First-principles data

An O atom (bonded to 2 In and 2 Zn; 3.39 Å from the defect) at interstitial H (charge +1; as a hydroxyl; nearest metals In at 2.5 Å, Zn at 2.5 Å, Zn at 2.7 Å, Zn at 2.7 Å and In at 2.7 Å) in amorphous InGaZnO4 quenched at 270 K/ps was studied in LAK on r2SCAN geometries (remark: such values missed their lab check; a learned potential made the glass), where its C_Q (e²qQ/h) of ¹⁷O equals -2.18 MHz.